Calculations on a Ho₂O₂Se(0001) (P3̄m1)/Bi₂Te₃(0001) (R3̄m) junction with r2SCAN+rVV10 with HSE06 band edges (remark: 4f levels left out) yield a ΔE_v (Ho₂O₂Se relative to Bi₂Te₃) of 0.617 eV and a ΔE_c (Ho₂O₂Se relative to Bi₂Te₃) of 3.32 eV.
With r2SCAN+rVV10 with HSE06 band edges, we obtain for a Na₂S(111) (Fm3̄m)/MoSe₂(0001) (P6₃/mmc) junction, lattice match 2 a ΔE_v (Na₂S relative to MoSe₂) of 0.232 eV and a ΔE_c (Na₂S relative to MoSe₂) of 2.42 eV.
With r2SCAN+rVV10 with HSE06 band edges, we obtain for Pnma Sr2Sn(001) on F-43m ZnS(100) a ΔE_v (Sr₂Sn relative to ZnS) of 1.93 eV and a ΔE_c (Sr₂Sn relative to ZnS) of -0.947 eV.
Calculations on a SnO(001) (P4/nmm)/Si(100) (Fd3̄m) junction, lattice match 2 with r2SCAN+rVV10 with HSE06 band edges yield a ΔE_v (SnO relative to Si) of 0.256 eV and a ΔE_c (SnO relative to Si) of -0.618 eV.
With r2SCAN+rVV10 with HSE06 band edges, we obtain for a HfO₂(110) (Fm3̄m)/InAs(110) (F4̄3m) junction, lattice match 2 a ΔE_v (HfO₂ relative to InAs) of -3.15 eV and a ΔE_c (HfO₂ relative to InAs) of 1.99 eV.
With r2SCAN+rVV10 with HSE06 band edges, we obtain for a RuSb₂(010) (Pnnm)/InGaZnO₄(112̄0) (R3m) junction a ΔE_v (RuSb₂ relative to InGaZnO₄) of 2.39 eV and a ΔE_c (RuSb₂ relative to InGaZnO₄) of -0.0752 eV.
With r2SCAN+rVV10 with HSE06 band edges, we obtain for an AgCl(100) (Fm3̄m)/SnSb₂Te₄(0001) (R3̄m) junction, lattice match 2 a ΔE_v (AgCl relative to SnSb₂Te₄) of -0.858 eV and a ΔE_c (AgCl relative to SnSb₂Te₄) of 1.28 eV.
Calculations on a BaO₂(001) (I4/mmm)/RuP₂(101) (Pnnm) junction with r2SCAN+rVV10 with HSE06 band edges yield a ΔE_v (BaO₂ relative to RuP₂) of -0.602 eV and a ΔE_c (BaO₂ relative to RuP₂) of 2.21 eV.